DFT results

r2SCAN run on In4ScAlAs5N [P3m1] finished: energy of mixing from In4ScAlN6 and In4ScAlAs6 in the P3m1 structure = 110.2 meV/atom
PBE+rVV10L run on In4ScAlAs4N2 [P3m1] (remark: doubtful: it includes the strain energy of another functional's geometry) finished: energy of mixing from In4ScAlN6 and In4ScAlAs6 in the P3m1 structure = 159.3 meV/atom